First-principles data

Task: estimate the r2SCAN+rVV10 result for the reaction Si-O + NH3 → Si-NH2 + H-O of one molecule with one Si-O bond in low-density amorphous SiO<sub>2</sub> (attack at the Si of one SiO4 unit, 1.61 Å bond taken as typical, leaving O shared by 2 Si with a bridging angle of 146°) (remark: the glass is a bond-switching model; the starting state may be no true minimum).
Answer: zero-point correction to the energy of the molecule beside the bond before it reacts (relative to the free gas and the empty glass) 0.04 eV

Task: estimate the r2SCAN+rVV10 result for the reaction Si-O + HBr → Si-Br + H-O of one molecule with one Si-O bond in organosilicate glass (SiCOH) with one methyl group to three Si (modelled as Si30C10O55H30) (at one 1.65 Å bond picked for a low transition state, with the attacked Si bonded to 3 O and 1 C, and the leaving O to 2 Si at an angle of 122° to the bond) (remark: the glass is a bond-switching model).
Answer: zero-point correction to the energy of the molecule beside the bond before it reacts (relative to the free gas and the empty glass) 0.04 eV and zero-point correction to the reaction energy (from the free gas and the empty glass) 0.12 eV

Task: estimate the r2SCAN+rVV10 result for the reaction Si-O + H2 → Si-H + H-O of one molecule with one Si-O bond in Hf<sub>2</sub>Si<sub>2</sub>O<sub>5</sub>N<sub>2</sub> in the amorphous state (single Si–O bond (1.61 Å) selected for a low-lying transition state, with the Si under attack coordinated by 3 O + 1 N and the leaving O coordinated by 1 Si + 1 Hf, angle to the bond 97°) (remark: a learned potential made the glass; other bonds change too).
Answer: zero-point correction to the energy of the molecule beside the bond before it reacts (relative to the free gas and the empty glass) 0.21 eV